DFT results

With PBEsol, we obtain for InLaNi2 (space group P6_3/mmc) a volume of 19.3 Å³/atom.

Calculations on Co3Cu3Ni5 (space group Cm) with EAM (force field) yield a bulk modulus of 167 GPa.